Computed values

Compound & Symmetry & System & Theory & Result \\
\hline
O5SiSr3 & P4/ncc, #130 & - & r2SCAN meta-GGA & Fröhlich polaron constant α of conduction electrons 2.46; polaronic binding energy of a conduction electron 139 meV; electron effective mass including polaronic renormalisation 0.69 m0; mean polar LO phonon energy 55 meV \\
ordered Rb0.25Na0.75Li3SiO4 & I4/m, #87 & - & r2SCAN meta-GGA & low-frequency dielectric constant 7.9 \\
Ag2In2GeSe6 & Cc & electrons & HSE06 with spin–orbit coupling & (S²σ/τ)_max at T = 300 K 1.7 ×10¹⁰ W/(m K² s); (S²σ/τ)_max at T = 600 K 4.6 ×10¹⁰ W/(m K² s); (S²σ/τ)_max at T = 900 K 8.7 ×10¹⁰ W/(m K² s) \\
Ag2O5Si2 & Pbcn, #60 & positive charge carriers (holes) & r2SCAN with spin–orbit coupling & thermopower at 900 K for a doping level of 1e+18 cm⁻³ 809 μV/K; thermopower at 900 K for a doping level of 1e+19 cm⁻³ 613 μV/K; thermopower at 900 K for a doping level of 1e+20 cm⁻³ 415 μV/K; thermopower at 900 K for a doping level of 1e+21 cm⁻³ 216 μV/K \\